formula, method, remark, signed vertical distance of Nb above the clean slab's top atoms [Å], Nb displacement from the ideal lattice site [Å], d_min(Nb–Al) [Å], d_min(Nb–Cu) [Å], Nb Bader charge [e], maximum relaxation distance of any host atom [Å]
Nb in place of one Cu atom 3.5 Å below the Al-terminated θ-CuAl2(001) surface, rev-vdW-DF2, "a whole plane shifted sideways, so it may depend on the slab's size", -3.07, 0.49, 2.59, 2.80, -0.71, 1.20